crystal	system	functional	remark	log10 of the reactive sticking probability at 300 °C, assuming no blocking by the layer
dissociation of adsorbed Ru(CH2CHCHCH2)(CO)3 to adsorbed Ru(CH2CHCHCH2)(CO)2 and CO on the Ru(0001) surface with CH2CHCHCH2 preadsorbed at a coverage of 1.9 nm⁻²	1.59 nm² cell	harmonic transition-state theory on r²SCAN+rVV10//rev-vdW-DF2	the same calculation in rev-vdW-DF2 missed its lab check on clean surfaces' barriers; may be too fast, as any rise to the separated fragments isn't counted	0.0